DFT results

fully strained Si0.5Ge0.5 on Si(001), Si atom (bonded to 4 Si at 2.34 to 2.43 Å; 2.3 Å from the defect's centre; 2.0 Å into the Si from the interface) at a Si vacancy (charge -1; spin moment 1 μB; 3.4 Å into the Si from the interface) in a stack; HSE06 hybrid DFT (remark: one small model of the interface; atoms move off their sites); intrinsic-atomic-orbital (IAO) charge of Si (ground state) -0.01 e
Si(110) with an overlayer of SiO2, Si atom (bonded to 2 O at 1.61 to 1.62 Å and 2 Si at 2.31 to 2.35 Å; bonded to the added O; 0.9 Å into the Si from the interface) at interstitial O (charge 0; 0.3 Å into the Si from the interface) in a stack; HSE06 hybrid DFT (remark: one small model of the interface); intrinsic-atomic-orbital (IAO) charge of Si (ground state) 1.03 e
Si3N4 on Si(001), Si atom (bonded to 4 N at 1.72 Å; 2.3 Å from the defect's centre; 1.0 Å into the amorphous Si3N4 from the interface) at interstitial H (charge 0; spin moment 1 μB; 0.3 Å into the Si from the interface) in a stack; HSE06 hybrid DFT (remark: one small model of the interface; the H stays a proton, with its electrons on the stack's own atoms); intrinsic-atomic-orbital (IAO) charge of Si (ground state) 1.47 e
a-Hf0.5Zr0.5O2 on a-SiO2, Si atom (bonded to 4 O at 1.58 to 1.70 Å; 2.3 Å from the defect's centre; 0.9 Å into the amorphous SiO2 from the interface) at interstitial H (charge +1; 1.7 Å into the amorphous SiO2 from the interface) in a stack; HSE06 hybrid DFT (remark: one small model of the interface); intrinsic-atomic-orbital (IAO) charge of Si (ground state) 1.79 e
polar-oriented Al0.25Ga0.75N with Si3N4 overlayers, Si atom (bonded to 4 N at 1.71 to 1.78 Å; 3.4 Å from the defect's centre; 3.2 Å into the amorphous Si3N4 from the interface at the N face (000-1) of Al0.25Ga0.75N) at an N vacancy (charge +3; 4.0 Å into the amorphous Si3N4 from the interface at the N face (000-1) of Al0.25Ga0.75N) in a stack; HSE06 hybrid DFT (remark: one small model of the interface); intrinsic-atomic-orbital (IAO) charge of Si (ground state) 1.44 e
SiO2/4H-SiC structure (polar faces) after nitridation, Si atom (bonded to 3 O at 1.61 to 1.63 Å and 1 Si at 2.36 Å; 1.2 Å from the defect's centre; 4.2 Å into the amorphous SiO2 from the interface at the C face (000-1) of 4H-SiC) at an O vacancy (charge 0; 3.4 Å into the amorphous SiO2 from the interface at the C face (000-1) of 4H-SiC) in a stack; HSE06 hybrid DFT (remark: one small model of the interface); intrinsic-atomic-orbital (IAO) charge of Si (ground state) 1.38 e
amorphous SiO2 with a monoclinic HfO2(001) overlayer, Si atom (bonded to 3 O at 1.61 to 1.67 Å and 1 Si at 2.47 Å; 1.3 Å from the defect's centre; 5.0 Å into the amorphous SiO2 from the interface) at an O vacancy (charge 0; 4.9 Å into the amorphous SiO2 from the interface) in a stack; HSE06 hybrid DFT (remark: one small model of the interface); intrinsic-atomic-orbital (IAO) charge of Si (ground state) 1.38 e
a-HfO2 on a-InGaZnO4, added Si atom (bonded to 4 O at 1.59 to 1.67 Å; 3.4 Å into the amorphous InGaZnO4 from the interface) at Si on Ga's site with added H (charge +2; 2.6 Å into the amorphous InGaZnO4 from the interface) in a stack; HSE06 hybrid DFT (remark: one small model of the interface; includes a wider rearrangement of the stack); intrinsic-atomic-orbital (IAO) charge of Si (ground state) 1.72 e